DFT results

rev-vdW-DF2//r2SCAN+rVV10 predicts that the reaction Ti(NMe2)4 → Ti(NMe2)3* + NMe2* (Ti(NMe2)4 = tetrakis(dimethylamido)titanium) at a full inhibitor layer of acetylacetone (enol) (bound by Hacac → C5H7O2* + ½ H2; 2.5 per nm²), less one molecule per cell, on pristine Ru(0001) (1.57 nm² cell) (remark: not checked against measurements; from a constrained structure, not a true saddle; the inhibitors move aside, over an unknown barrier) has a transition-state energy relative to the separated reactants of 1.25 eV, an activation energy Ea referenced to the adsorbed state of 2.02 eV and a ΔE‡ shift of the TS level by the inhibitor (inhibited − uninhibited, best site on each) of 3.56 eV.

optB88-vdW//r2SCAN+rVV10 gives the reaction O-H* + HfCp2Cl2 → O-Hf(C5H5)2Cl* + HCl (HfCp2Cl2 = dichlorobis(cyclopentadienyl)hafnium) at a full inhibitor layer of (dimethylamino)trimethylsilane (bound by SiMe3(NMe2) + H* → SiC3H9* + C2H7N; 2.5 per nm²) on a-HfO2 (6.7 OH/nm²) (1.19 nm² cell) (remark: not checked against measurements; one patch of a glass that a learned potential made) a transition-state energy relative to the separated reactants of 0.84 eV, an activation energy Ea referenced to the adsorbed state of 1.88 eV, a ΔE‡ shift of the TS level by the inhibitor (inhibited − uninhibited, best site on each) of 1.52 eV and a ΔE_rxn (separated reactants → separated products) of 1.40 eV.

optB88-vdW//r2SCAN+rVV10 gives the reaction Mo(cht)(CO)3 → Mo(cht)(CO)2* + CO (Mo(cht)(CO)3 = tricarbonyl(cycloheptatriene)molybdenum) at a full inhibitor layer of (dimethylamino)trimethylsilane (bound by SiMe3(NMe2) + H* → SiC3H9* + C2H7N; 2.7 per nm²) on a-Al2O3 (7.2 OH/nm²) (1.11 nm² cell) (remark: not checked against measurements; a spectator ligand has slipped on or left its metal; one patch of a glass that a learned potential made; the slab has a lower form) a transition-state energy relative to the separated reactants of 1.32 eV, an activation energy Ea referenced to the adsorbed state of 2.34 eV, a ΔE‡ shift of the TS level by the inhibitor (inhibited − uninhibited, best site on each) of 1.17 eV, an adsorbed-product state energy with respect to the isolated reactants of 1.01 eV and a ΔE_rxn (separated reactants → separated products) of 1.03 eV.

PBE0-D3(BJ) on r2SCAN+rVV10 geometries gives the reaction Si-CH3 + NH3 → Si-NH2 + CH4 of one molecule with one Si-CH3 bond in low-k organosilicate glass (SiCOH) with a 1:1 CH3:Si ratio (Si22C22O33H66 supercell) (at one 1.84 Å bond picked for a low transition state, with the attacked Si bonded to 3 O and 1 C, and the leaving C to 3 H and 1 Si at angles of 111°, 111° and 112° to the bond) (remark: barely checked against measurements; the glass is a bond-switching model; probably about 0.2 eV too low, to judge by coupled cluster on molecules) a ΔE‡ (relative to the separated gas molecule and glass) of 1.73 eV and a barrier height from the molecule's lowest-energy configuration adjacent to the bond of 1.99 eV.

rev-vdW-DF2//r2SCAN+rVV10 gives the reaction Ru(tmm)(CO)3 → Ru(tmm)(CO)2* + CO (Ru(tmm)(CO)3 = tricarbonyl(trimethylenemethane)ruthenium) at a full inhibitor layer of benzotriazole (bound by benzotriazole + NH2* → C6H4N3* + NH3; 3.4 per nm²) on a-Si3N4 surface bearing 4.3 NH2 groups and 4.3 NH groups per nm² (1.16 nm² cell) (remark: not checked against measurements; from a constrained structure, not a true saddle; its edge-sharing tetrahedra may be unusually reactive; one patch of a glass that a learned potential made; the slab has a lower form) a transition-state energy relative to the separated reactants of 3.24 eV, an activation energy Ea referenced to the adsorbed state of 3.76 eV and a ΔE‡ shift of the TS level by the inhibitor (inhibited − uninhibited, best site on each) of 2.26 eV.

r2SCAN+rVV10 gives the reaction [CH3O3S]* + HfCl4 → Cl* + [CH3O3S]HfCl3 at a full inhibitor layer of methanesulfonic acid (bound by MeSO3H + OH* → CH3SO3* + H2O; 3.4 per nm²), less one molecule per cell, on amorphous SiO2 with 4.1 OH per nm² (1.45 nm² cell) (remark: not checked against measurements; an unconfirmed saddle; one patch of a glass that a learned potential made; the slab has a lower form) a transition-state energy relative to the separated reactants of -0.24 eV and an activation energy Ea referenced to the adsorbed state of 1.00 eV.

r2SCAN+rVV10 predicts that the reaction HfCp(NMe2)3 → C11H22HfN3* + H* (by C-H scission; HfCp(NMe2)3 = (cyclopentadienyl)tris(dimethylamido)hafnium) at a full inhibitor layer of CF3COOH (bound by CF3COOH → C2O2F3* + ½ H2; 6.1 per nm²), less one molecule per cell, on pristine Cu(111) (1.48 nm² cell) (remark: not checked against measurements; an unconfirmed saddle; the inhibitors move aside, over an unknown barrier) has a transition-state energy relative to the separated reactants of -0.06 eV and a ΔE‡ shift of the TS level by the inhibitor (inhibited − uninhibited, best site on each) of 0.58 eV.

optB88-vdW//r2SCAN+rVV10 gives the reaction HfCl4 → HfCl3* + Cl* at a full inhibitor layer of 1-hexyne (bound by BuCCH → C6H9* + ½ H2; 5.4 per nm²) on bare W(110) (1.48 nm² cell) (remark: not checked against measurements; the inhibitors move aside, over an unknown barrier; the top may be a constrained point on the way into the layer) a transition-state energy relative to the separated reactants of 1.60 eV and a ΔE‡ shift of the TS level by the inhibitor (inhibited − uninhibited, best site on each) of 4.05 eV.

r2SCAN+rVV10 predicts that the reaction [C4H9O3P]H* + RuO4 → [C4H9O3P]ORuO2(OH)* at a full inhibitor layer of butylphosphonic acid (bound by BuPO3H2 → PC4H10O3* + ½ H2; 5.6 per nm²) on TiN (100), bare (1.78 nm² cell) (remark: not checked against measurements; an unconfirmed saddle; its electronic state is in doubt) has a transition-state energy relative to the separated reactants of 0.61 eV.

rev-vdW-DF2//r2SCAN+rVV10 predicts that the reaction HfCl4 → HfCl3* + Cl* at a full inhibitor layer of aniline (bound by aniline → C6H6N* + ½ H2; 2.6 per nm²), less one molecule per cell, on pristine Mo(110) (1.54 nm² cell) (remark: not checked against measurements) has a transition-state energy relative to the separated reactants of -2.28 eV, an activation energy Ea referenced to the adsorbed state of 0.24 eV, a ΔE‡ shift of the TS level by the inhibitor (inhibited − uninhibited, best site on each) of 0.56 eV and an adsorbed-product state energy with respect to the isolated reactants of -2.57 eV.

HSE06-D3(BJ)//r2SCAN+rVV10 gives the reaction O-[C4H12NSi]* + Ti(NMe2)4 → O-Ti(NMe2)3* + [C4H12NSi]NMe2* (Ti(NMe2)4 = tetrakis(dimethylamido)titanium) at a full inhibitor layer of bis(dimethylamino)dimethylsilane (bound by SiMe2(NMe2)2 + H* → SiC4H12N* + C2H7N; 2.0 per nm²) on a-TiO2 (4.1 OH/nm²) (1.46 nm² cell) (remark: not checked against measurements; from a constrained structure, not a true saddle; one patch of a glass that a learned potential made; the true top may be higher) a transition-state energy relative to the separated reactants of 0.36 eV and an activation energy Ea referenced to the adsorbed state of 1.35 eV.

PBE0-D3(BJ) on r2SCAN+rVV10 geometries predicts that the reaction Ge-S + HF → Ge-F + H-S of one molecule with one Ge-S bond in GeS2 in the amorphous state (at one 2.25 Å bond picked for a low transition state, with the attacked Ge bonded to 4 S, and the leaving S to 2 Ge at an angle of 104° to the bond) (remark: barely checked against measurements; a learned potential made the glass; other bonds change too; probably about 0.2 eV too low, to judge by coupled cluster on molecules; the highest of 2 saddles; includes a lasting rearrangement of the glass; a higher saddle may lie on the way) has a ΔE‡ (relative to the separated gas molecule and glass) of 0.09 eV.

r2SCAN on r2SCAN+rVV10 geometries gives the reaction Si-H + HF → Si-F + H2 of one molecule with one Si-H bond in a-SiCN:H with 39 at.% H (modeled as Si36N22C28H54) (at one 1.49 Å bond picked as typical, with the attacked Si bonded to 1 H and 3 C, and the leaving H to 1 Si) (remark: barely checked against measurements; the glass is a bond-switching model; probably about 0.2 eV too low, to judge by coupled cluster on molecules) a ΔE‡ (relative to the separated gas molecule and glass) of 1.29 eV and a barrier height from the molecule's lowest-energy configuration adjacent to the bond of 1.58 eV.